r²SCAN+rVV10 on rev-vdW-DF2 geometries run on clean (-111) surface of monoclinic ZrO2, ordered monolayer of the carboxylic acid C12H22O2 (R-COOH → RCOO* + H*, R = undec-10-enyl, H* on a surface anion), 2.25 molecules per nm², 1 per cell (remark: not checked against measurements) finished: reaction energy per molecule (from the uncoated surface and the gas, negative if favourable) = -3.37 eV
rev-vdW-DF2 run on adsorbate-free Ta(110) surface, ordered monolayer of the phosphonic acid C11H26NO3P (R-PO(OH)2 → RPO3H* + ½ H2, R = 11-aminoundecyl), 5.21 molecules per nm², 2 per cell (remark: not checked against measurements) finished: reaction energy per molecule (from the uncoated surface and the gas, negative if favourable) = -3.91 eV, reaction energy per area (from the uncoated surface and the gas, negative if favourable) = -20.4 eV/nm², work function of the uncoated surface = 5.02 eV